compound, space group, system, functional, remark, result, lab value
La2GeCl2, R-3m, temperature: 300, r2SCAN+rVV10, -, lattice thermal conductivity along c at 300 K by the Boltzmann equation in r2SCAN 0.88 W/(m K), -
FeGa2Al6, P-62m, -, "r2SCAN+rVV10, for the best-conducting or the mean polarisation", above a zero of ε1 at 1.27 eV that is too damped to count, energy of the lowest plasmon for the best-conducting or the mean polarisation 16.41 eV, -
NdGaSb2, I-42d, -, r2SCAN, -, density 7.08 g/cm³; energy above competing phases 73 meV/atom; states at Fermi level 0.23 per eV per atom, "NdGaSb2 (tetragonal, I41/amd): density = 7.209 g/cm³ (single crystal, calculated from X-ray cell)"
LiCa4In3, R32, -, r2SCAN, -, magnetic moment 0.00 μB/atom, -